According to detailed balance with unit sticking on optB88-vdW//rev-vdW-DF2, cyclo[C(CO)CHCHCHCH](ads) on Ir(100) (remark: the same calculation in rev-vdW-DF2 missed its lab check on binding energies) has a log10 of the desorption rate constant in s⁻¹ (200 °C) of -22.3, a log10 of the desorption rate constant in s⁻¹ (300 °C) of -15.1 and a log10 of the desorption rate constant in s⁻¹ (400 °C) of -10.1.